First-principles data

SiO2 on Si3N4 (model 2), O atom (bonded to 2 Si at 1.69 to 1.70 Å with an angle of 115°; 2.3 Å from the defect's centre; 2.1 Å into the amorphous Si3N4 from the interface) at a Si dangling bond (backed by three N) (charge 0; spin moment 1 μB; 2.3 Å into the amorphous Si3N4 from the interface) in a stack by PBEsol ΔSCF on HSE06 geometries (remark: atoms' shifts narrowly missed their lab check; one small model of the interface; the mean of any spin-split line) -> core-level O 1s binding-energy shift (relative to the same atom without the defect) 0.00 eV
orthorhombic Hf0.5Zr0.5O2 capacitor with W(001) electrodes, O atom (bonded to 2 Hf at 2.03 to 2.08 Å and 1 W at 2.04 Å; 2.1 Å into the orthorhombic Hf0.5Zr0.5O2 from the electrode's outer plane that the polarization points towards) in a stack by LAK ΔSCF on r²SCAN geometries (remark: atoms' shifts narrowly missed their lab check; one small model of the interface; the shift's zero is unsure by a few tenths of an eV) -> core-level O 1s binding-energy shift (relative to the mean line 3 to 5.5 Å from the metal in the orthorhombic Hf0.5Zr0.5O2) -0.22 eV
Cl-terminated Si(100)-(2×1) (one Cl per dimer atom), O atom (in C4H12HfO4; bonded to C and Hf; one of 2 alike) of reacted Hf(OMe)4 (turned into C4H12Cl2HfO4 (with Cl2 from the slab, on Si)), surface coverage 0.85 nm⁻² by PBEsol ΔSCF on r²SCAN+rVV10 geometries (remark: not checked against measurements; other products may be lower) -> core-level O 1s binding-energy shift (relative to O bonded to C and Hf in gaseous Hf(OMe)4) -0.33 eV
Ru(0001), with a quarter layer of O in hcp hollows (2×2), O atom (bonded to O, and to Ru of the surface) of intact adsorbed O2, coverage 0.99 per nm² by PBEsol ΔSCF on r²SCAN+rVV10 geometries (remark: not checked against measurements; at best metastable, as a reacted form is lower) -> core-level O 1s binding-energy shift (relative to O bonded to 2 H in gaseous H2O, after adding the adsorbate-free surface's work function) -3.98 eV